r²SCAN gives Ba4SrAl6 [P-6m2] a g(EF) of 0.77 per eV per atom.
r²SCAN predicts that MgGa [C2/m] has a g(EF) of 0.32 per eV per atom.
r²SCAN predicts that ScNi3P2 [C2/m] has a g(EF) of 0.49 per eV per atom.
r²SCAN predicts that SrCaLa [P4/nmm] has a g(EF) of 1.12 per eV per atom.
r²SCAN predicts that Sr2Ir4GeSb3 [P-4m2] has a g(EF) of 0.40 per eV per atom.
r²SCAN gives TiPd5Cu2 [I4/mmm] a g(EF) of 0.28 per eV per atom.
r²SCAN gives Mg2Pd5ZnSi2 [P4/mbm] a g(EF) of 0.40 per eV per atom.
r²SCAN gives La6RhIr2 [C2/c] a g(EF) of 0.75 per eV per atom.